stibnite Sb2S3 (space group Pnma), Bi on S's site, on the 4c site with 3 Sb neighbours at a mean 2.75 Å by DD-RSH-CAM → distance from the Bi atom to its nearest neighbour, S (charge +1) 2.58 Å, displacement of the Bi atom from the lattice site (charge +1) 0.73 Å, distance from the Bi atom to its nearest neighbour, Sb (charge -1) 2.89 Å, displacement of the Bi atom from the lattice site (charge -1) 0.28 Å